[r²SCAN] Ta2Nb4OsAu2 (space group #139), (109) surface plane: work function = 4.5 eV
[r²SCAN] β′-AuZn, (111) surface plane: work function = 4.4 eV
[GGA-PBE] CrB-type strontium monogermanide (space group #63), (010) surface plane: work function = 2.0 eV
[r²SCAN] NbTc (space group #221), (211) surface plane: work function = 3.8 eV
[r²SCAN] AgAuZn2 (space group Fm-3m), (110) surface: work function = 4.7 eV
[r²SCAN] ScOs (space group Pm-3m), (111) surface: work function = 3.9 eV
[GGA-PBE] NaAlGe (space group #129), (001) surface plane: work function = 2.2 eV
[r²SCAN] B2 ScPt (space group #221), (110) surface plane: work function = 3.6 eV
[r²SCAN] iridium monoboride (space group #194), (10-12) surface plane: work function = 5.2 eV
[r²SCAN] ScCo (space group Pm-3m), (111) surface: work function = 3.3 eV
[r²SCAN] CsCl-type LaZn (space group Pm-3m), (110) surface: work function = 2.9 eV
[r²SCAN] MgCu2Si2 (space group #139), (103) surface plane: work function = 4.6 eV
[r²SCAN] delta-Ni2Al3, (0001) surface plane, no spin: work function = 4.4 eV
[r2SCAN+rVV10] ScRu2Sb (space group #225), (110) surface plane: work function = 4.1 eV
[r²SCAN] V2Al (space group #139), (110) surface plane: work function = 4.5 eV
[r²SCAN] B2 ScIr, (211) surface plane: work function = 3.5 eV
[r²SCAN] manganese gallium nitride (space group #221), (310) surface plane: work function = 4.0 eV
[r²SCAN] LaMgAl (space group #62), (210) surface plane: work function = 3.5 eV
[r²SCAN] Pd3B (space group #62), (100) surface plane: work function = 4.4 eV
[r²SCAN] MgZn2-type ZrTc2, (10-10) surface plane: work function = 3.8 eV
[r²SCAN] Ti3Pt (space group #221), (221) surface plane: work function = 3.6 eV
[r²SCAN] WNiB (space group #63), (010) surface plane, no spin: work function = 5.0 eV
[r²SCAN] CsCl-type ReAl, (211) surface plane: work function = 4.6 eV